compound; symmetry; case; method; remark; result
Mo1 Si2; I4/mmm; C11b structure, under a constant hydrostatic tension of 2 GPa, in tension along [100], other stresses relaxed, stress and strain counted from the hydrostatic state; r2SCAN; past the first instability in r2SCAN; "transverse strain (perpendicular to the load and to [010], at 15% tensile strain) -1.6 %; transverse strain (perpendicular to the load and to [010], at 16.6% tensile strain) -1.7 %; transverse strain (perpendicular to the load and to [010], at 17.5% tensile strain) -1.7 %; transverse strain (perpendicular to the load and to [010], at 18.1% tensile strain) -1.8 %; transverse strain (perpendicular to the load and to [010], at 18.8% tensile strain) -1.7 %; transverse strain (perpendicular to the load and to [010], at 20% tensile strain) -1.6 %"
dissociative electron ionisation of an isolated MgH(NH₂) molecule giving neutral Mg(NH₂), H⁺ and 2 outgoing electrons; -; -; B2GP-PLYP-D3(BJ)//ωB97X-D3(BJ); not checked against measurements; thermochemical threshold energy at 0 K 16.46 eV
dissociation of adsorbed SiHCl₃ into adsorbed SiCl₃ and H on Si/Ti-terminated C54 TiSi₂(131) (a < b < c setting); -; -; rev-vdW-DF2; not checked against measurements; reaction energy (each species adsorbed separately) -1.33 eV
(CH₃)₃CNH₂(ads) on Cu(111); -; -; r²SCAN+rVV10//rev-vdW-DF2; the same calculation in rev-vdW-DF2 missed its lab check on binding energies; "harmonic free energy of adsorption at 10 Pa (200 °C) 0.17 eV; harmonic free energy of adsorption at 10 Pa (300 °C) 0.43 eV; harmonic free energy of adsorption at 10 Pa (400 °C) 0.68 eV"
monolayer NbOCl₂ (NbOI₂ type); -; relaxed from a polar start; PBEsol; not checked against measurements; "valence band maximum relative to the vacuum above -5.929 eV; conduction band minimum relative to the vacuum above -5.158 eV"
reaction Ni(EtCp)2* → Ni(EtCp)* + (EtCp)* on Al/Ni-terminated NiAl(110); -; -; rev-vdW-DF2; the saddle is mainly another motion than the bond's breaking; "Ni-C distance in the transition state (breaking bond) 2.02 Å; magnitude of the transition state's imaginary frequency (rigid slab) 32 cm-1; net Bader charge on the adsorbate in the transition state -0.55 e; zero-point correction to the forward barrier -0.13 eV"
adlayer of hfac on Ir(211); -; 1.82 nm² cell, hfac: hexafluoroacetylacetonate; RPBE//rev-vdW-DF2; "not checked against measurements; a forced packing, past saturation"; "mean formation energy per adsorbate (3.3 per nm², against H2O(g), CH4(g), HF(g) and H2(g)) 12.24 eV; mean formation energy per adsorbate (3.8 per nm², against H2O(g), CH4(g), HF(g) and H2(g)) 13.09 eV"
hydroxylated (-111) face of monoclinic-phase ZrO₂ bearing 4.5 bridging OH groups per square nanometer; -; "N atom (in C7H12HfNO; bonded to 2 C and Hf, and to Zr of the surface) of the adsorbed product of the step O-Hf(C5H5)(NMe2)2* + H2O → O-Hf(C5H5)(NMe2)(OH)* + HNMe2 (earlier: HfCp(NMe2)3 binds at O-H and loses NMe2 as HNMe2), coverage 0.75 per nm²"; PBEsol ΔSCF on r²SCAN+rVV10 geometries; "its lab check passed, but had no case like this; the product may have lower forms"; core-level N 1s binding energy (from the vacuum level of the adsorbate-free surface, calibrated to one measured line) 403.07 eV
isolated neutral Fe–Se atom pair; -; lowest electronic state found, spin-unrestricted; scalar-relativistic CCSD(T); unlike r2SCAN's; "net number of unpaired spins (0.4 Å apart) 0.00; net number of unpaired spins (0.45 Å apart) 0.00; net number of unpaired spins (1.2 Å apart) 0.00; net number of unpaired spins (1.3 Å apart) 0.00; net number of unpaired spins (1.4 Å apart) 2"
Si(100)(2×1) with 0.5 ML OH and 0.5 ML H paired on each dimer, with OH confined to one side of the row; -; Mo atom (bonded to 2 O and 2 Cl, and to O of the surface) of intact adsorbed MoO2Cl2, coverage 0.85 per nm²; r²SCAN on r²SCAN+rVV10 geometries; at best metastable, as a reacted form is lower; Bader charge of Mo (ground state) 2.50 e
monoclinic (P21/c) ZrO2 with Mg on 3.12% of the cation sites and Mo on 3.12% of the cation sites; -; stress-free, one quasi-random Zr30MgMoO64 cell; r²SCAN+rVV10; -; "monoclinic angle 99.0 degrees; volume per cation site 34.82 Å³"
an isolated pair of neutral Rh and W atoms; -; lowest electronic state found, relative to the separate atoms; scalar-relativistic PBE0; "not checked against measurements; lacks spin-orbit coupling, which matters here"; "interaction energy (1.8 Å apart) -0.822 eV; interaction energy (2 Å apart) -2.643 eV"
the reaction CH3N(CH3)CH2CH2NCH3* → CH3N(CH3)CH2CHNCH3* + H* on Si-terminated CoSi2(111); -; -; rev-vdW-DF2; -; "C-H distance in the transition state (breaking bond) 1.59 Å; magnitude of the transition state's imaginary frequency (rigid slab) 611 cm-1; net Bader charge on the adsorbate in the transition state -1.02 e; zero-point correction to the forward barrier -0.20 eV"
amorphous Al₂O₃ with 7.2×10¹⁴ OH/cm²; -; reaction SiH3Cl → SiH3* + Cl*, 1.11 nm² cell, gas at 10 Pa; transition-state theory on ωB97M-V//r²SCAN+rVV10; "r2SCAN+rVV10 missed its lab check on sticking probabilities; a lower path may exist; includes a surface proton's move; one patch of a glass that a learned potential made; the slab has a lower form; with estimated vibrations"; log10 of the rate constant of the reaction from the adsorbed state in s⁻¹ (250 °C) 0.0
bare Mo(110) slab; -; "reaction C4H9S* → C4H8 + SH* at a full inhibitor layer of butanethiol (bound by BuSH → C4H9S* + ½ H2; 5.9 per nm²), 1.54 nm² cell"; r²SCAN+rVV10; -; length of the new H-S bond in the product 1.39 Å
gas-phase reaction GaH2(NCO) → GaH + HNCO; -; -; r²SCAN-D4//PBE0-D3(BJ); not checked against measurements; reaction enthalpy at 298 K 162.5 kJ/mol
Ge(001)-(2×1):H surface; -; "band of the bend of GeH bonded to two Ge (the higher in wavenumber of 2 such; one mode per cell) at the reacting site after the step H* + H* → H2(g) (with both atoms from the first of two neighbouring top atoms that aren't dimerised (GeH-H and GeH-H); each site atom also has an outer H), 2.6 nm² cell"; r²SCAN+rVV10; "not checked against measurements; this method's intensities are noisy on Si and Ge, and weak ones by twofold or more; the product may have lower forms"; infrared intensity (per cell, field normal to the surface) 0.0 km/mol
amorphous multicomponent oxide with In, Ga and Zn cations in a mole ratio of 3:1:2; -; O atom (bonded to 2 In and 2 Zn at 1.97 to 2.21 Å), defect-free, quenched sample 5; r2SCAN; "such values missed their lab check; a learned potential made the glass"; "quadrupole coupling C_Q of ¹⁷O -1.68 MHz; field-gradient asymmetry η 0.47"
Al3Zr; Pm-3m; randomly placed Zr vacancies, 5.8 per 100 lattice sites, or 23% of the Zr sites; PBEsol; -; "density 3.80 g/cm³; volume change from the perfect crystal with as many sites (uncertain by 0.5 points or more) -2.4 %"
bare TiN(100); -; "surface Ti atom (bonded to 5 N, and to C of the adsorbate; 0.1 Å below the adsorbate-free surface's top heavy atom) beside intact adsorbed AlMe2Cl, coverage 0.86 per nm²"; RPBE ΔSCF on r²SCAN+rVV10 geometries; its lab check passed, but had no case like this; core-level Ti 2p3/2 binding-energy shift (relative to the substrate's own line) 0.03 eV
polar orthorhombic ZrO₂ doped with 6.25% Al (cation-site basis) with both compensating (1.56%) and uncompensated (1.56%) vacancies on the O sites; -; stress-free, one quasi-random Zr30Al2O62 cell, single domain, axis 1 the long one and 3 along the polarization as counted from fluorite; LDA; not checked against measurements; "elastic constant C11 355 GPa; elastic constant C22 386 GPa; elastic constant C33 380 GPa; elastic constant C23 137 GPa; elastic constant C13 122 GPa; elastic constant C12 152 GPa"
amorphous multicomponent oxide with In, Ga and Zn cations in a mole ratio of 4:2:3; -; "In atom (bonded to 5 O; 2.63 Å from the defect) at interstitial H (charge +1; as a hydroxyl; nearest metals In at 2.6 Å, In at 2.6 Å, In at 2.7 Å, Ga at 2.8 Å and In at 3.0 Å)"; r2SCAN; "not checked against measurements; a learned potential made the glass; without the cell's charged background, about 0.2 eV higher per unit of positive charge; with the core hole its sign may differ"; "initial-state In 1s binding-energy shift (relative to its element's mean in the defect-free film) 0.01 eV; initial-state In 1s binding-energy shift (relative to the same atom without the defect) 0.33 eV"
β-Ga₂O₃; -; hydrogen in an interstitial position neighboring oxygen-site fluorine (Hᵢ–F_O), charge 0, on the O site with 3 Ga at 1.84 to 1.94 Å, atom: O with 3 Ga at 1.84 to 1.87 Å, 2.3 Å from the defect; r²SCAN ΔSCF; such values missed their lab check; "core-level O 1s binding-energy shift (relative to the same site in the perfect crystal) -0.67 eV; core-level O 1s binding-energy shift (relative to the mean over O's sites in the perfect crystal) -0.55 eV; initial-state part of the O 1s shift (relative to the same site in the perfect crystal) -0.60 eV; final-state (screening) part of the O 1s shift (relative to the same site in the perfect crystal) -0.07 eV"
Ga1 In1 O4 Zn1; R3m; gallium-site yttrium (Y_Ga), ordered model, neutral, 1e20 defects/cm³, averaged over directions; r²SCAN + T-matrix and Boltzmann transport; "this method missed its lab check; the real, disordered material conducts heat much less well"; "lattice thermal conductivity at 300 K (with only the defect's mass change) 24.6 W/(m K); lattice thermal conductivity at 300 K (with only the defect's force-constant change) 22.7 W/(m K)"
one S atom on free-standing graphene with a six-atom hole (one ring) whose 6 rim atoms are replaced by O; -; at the transition state for passing through; RPBE-D3(0) on r²SCAN+rVV10 geometries; -; net spin moment 2 μB
Ni adatom on free-standing monolayer 2H-WS₂; -; -; HSE06; such values missed their lab check; "transition level above valence band (+1/0) 0.83 eV; transition level below conduction band (+1/0) 1.53 eV; transition level relative to the vacuum level (+1/0) -5.28 eV"
amorphous multicomponent oxide with In, Ga and Zn cations in a mole ratio of 2:1:1; -; "In atom (bonded to 6 O; 3.69 Å from the defect) at an O vacancy holding one H (charge -1; as H on metal; the missing O was bonded to 1 In, 1 Ga and 2 Zn; nearest metals In at 1.8 Å, Zn at 2.0 Å, Zn at 2.3 Å, Ga at 2.7 Å and Ga at 3.5 Å)"; LAK on r²SCAN geometries; "such values missed their lab check, which had only other elements; a learned potential made the glass; it may ionize in a larger cell; metals trap two of the electrons, and in HSE06 such forms are almost never as stable as charge +1"; quadrupole coupling C_Q of ¹¹⁵In -330 MHz
amorphous HfO₂ with 6.7×10¹⁴ OH/cm²; -; inhibitor layer of iodoethane (bound by EtI → C2H5* + I*), 1.19 nm² cell; HSE06-D3(BJ)//r²SCAN+rVV10; "r2SCAN+rVV10 missed its lab check on layers' densities and losses; one patch of a glass that a learned potential made"; "reaction energy per added molecule (from 0 to 0.8 per nm²) -1.66 eV; reaction energy per added molecule (from 0.8 to 1.7 per nm²) -1.36 eV; reaction energy per added molecule (from 1.7 to 2.5 per nm²) -0.29 eV"
transition state in the aqueous cleavage of the In-O bond of In(OH)2(H2O)-OIn(OH)2(H2O) (a cluster model of In2O3) by water (helped by NH3); -; "3 further explicit waters, etchant at 1 mol/L, hydrolysis; at this point: In-O breaks"; B3LYP-D4/C-PCM; -; "In-O distance (bond to the leaving group) 3.196 Å; magnitude of the imaginary frequency 85 cm-1"
the aqueous reaction CH6O6Si4 (SMILES C[Si]12O[SiH]3O[SiH](O[SiH](O3)O1)O2) + HF → CH7FO6Si4 (SMILES C[Si]1(F)O[SiH]2O[SiH](O)O[SiH](O2)O1); -; undissociated molecules at 1 mol/L in pure water, no explicit solvent; LC-ωPBE-D3(BJ)/SMD//B3LYP-D4; "checked against only a few measurements; the continuum hydrates HF too weakly"; Gibbs energy of reaction at 25 °C -71.8 kJ/mol
(Ca, Hf)-codoped w-Al₀.₇₅Sc₀.₂₅N with Ca on 2.08% and Hf on 2.08% of cation sites; -; stress-free, one quasi-random Al34Sc12HfCaN48 cell; PBEsol; the same calculation in r2SCAN+rVV10 missed its lab check; "optical permittivity perpendicular to c 5.30; optical permittivity along c 5.57"
Li1 S2 Sn1; R-3m; r2SCAN structure; r²SCAN + Boltzmann transport with a constant mean free path; "not checked against measurements; the lattice has imaginary phonons at 295 K in one or more functionals"; "transverse orbital magnetoresistance Δρ/ρ (averaged over three axes, with field times mean free path at 100 T nm) 0.25 %; transverse orbital magnetoresistance Δρ/ρ (averaged over three axes, with field times mean free path at 1000 T nm) 17 %; longitudinal orbital magnetoresistance Δρ/ρ (averaged over three axes, with field times mean free path at 100 T nm) 0.20 %; longitudinal orbital magnetoresistance Δρ/ρ (averaged over three axes, with field times mean free path at 1000 T nm) 13 %"